Calculations on the aqueous equilibrium [V(H2O)6]³⁺ + C4H4O6²⁻ ⇌ [V(C4H4O6)(H2O)4]⁺ + 2 H2O (ligand, in any protonation state: L-tartrate) with r²SCAN-D4/SMD//B3LYP-D4 with 12 explicit outer waters (remark: the same calculation in ωB97M-V/SMD missed its lab check; the method's mean absolute error on like measurements is 2.9 log units) yield a lg K for complex formation at 25 °C of 8.2. Calculations on the conversion of aqueous [Ru(H2PO4)2(H2O)4]⁺ and H2PO4⁻ into dissolved [Ru(H2PO4)3(H2O)3] plus H2O (ligand, in any protonation state: phosphate) with ωB97M-V/C-PCM//B3LYP-D4 with no outer waters (remark: the same calculation in ωB97M-V/SMD missed its lab check) yield a lg K for complex formation at 25 °C of 11.7.